Calculated properties

Calculations on the (001) face of CaMg4Ag2 intermetallic (P42/mnm, no. 136) (film thickness 4.5 Å) with PET-OMAD-S (machine-learned potential) yield a surface energy of 0.80 J/m2. Calculations on the (110) face of NbV2Mo intermetallic (P4/mmm, no. 123) (film thickness 8.7 Å) with optB88-vdW yield a work function of 4.86 eV. Calculations on Mn2Fe4MgZnN2 (I4/mmm, no. 139) with DFT (r2SCAN) yield a net moment of 1.63 μB/atom. Calculations on a neutral palladium vacancy defect in BaPd2Ge (barium palladium germanide) (P63/mmc, no. 194) (supercell size: 32 atoms, reference: pure elements) with DFT (LDA) (remark: doubtful: it includes the strain energy of another functional's geometry) yield a defect formation energy of 1.12 eV. With DFT (r2SCAN), we obtain for zirconium replacing hafnium in HfNiAl5 intermetallic (P4/mmm, no. 123) (site fraction 1/4) a lattice constant a of 4.100 Å, a lattice constant c of 6.643 Å, a mean distance from the doped site to its 12 nearest neighbours of 2.885 Å and a change in volume per atom of 0.283 %. With DFT (r2SCAN), we obtain for InBiS2 (C2/m) a density of states within about 0.2 eV of the Fermi level of 0.139 states/eV per atom. Calculations on Ti substituting for Mo (site 3 of 4) in Nb3Mo13 (Pm-3m) (1 in 26) with DFT (r2SCAN) (remark: doubtful) yield a substitution energy of -0.41 eV. With OFR2, we obtain for boron replacing carbon in Mg2Ti4CN (P-3m1, no. 164) (site fraction 1/4) a density of states within about 0.4 eV of the Fermi level of 0.716 states/eV per atom. With HSE12, we obtain for ZrSn3S5BrTe2 (Cm) (far pair) a density of states within about 0.4 eV of the Fermi level of 0.201 states/eV per atom. Calculations on a (010) film of GaAlN2 (about 8 Å thick, with In for the outermost Ga) with HSEsol yield an ionization energy of 4.30 eV. Calculations on the (11-20) face of Au2AgInSb (gold silver indium antimonide) (P3m1, no. 156) (film thickness 6.4 Å) with hybrid DFT (HSE06) yield a computed band gap of 0.00 eV. Calculations on the (001) face of SrCa2Te3 (strontium calcium telluride) (Immm, no. 71) (film thickness 20.4 Å) with LDA (VWN) (remark: doubtful: it includes the strain energy of another functional's geometry) yield a surface energy of 0.78 J/m2. With DFT (r2SCAN), we obtain for the (001) surface of GeO2 (Pnma) (12.2 Å film) a surface energy of 1.63 J/m2. Calculations on the (001) surface of CrNi2 (I4/mmm) (21.3 Å film) with DFT (LDA) yield a work function of 4.34 eV. Calculations on F substituting for O (site 2 of 4) in SiO2 (Pmma) (1 in 24) with hybrid DFT (HSE06) (remark: doubtful: the cell's symmetry or starting geometry may have kept it from a lower structure) yield a lattice constant a of 5.254 Å, a lattice constant b of 7.498 Å, a lattice constant c of 7.959 Å, a mean distance from the doped site to its 2 nearest neighbours of 1.854 Å and a change in volume per atom of -1.298 %. With hybrid DFT (HSE06), we obtain for bismuth replacing germanium (3-fold site) in La3Co2Ge4 (lanthanum cobalt germanide) (C2/m, no. 12) (site fraction 1/12) (remark: doubtful: it includes the strain energy of another functional's geometry) a substitution energy of 0.77 eV.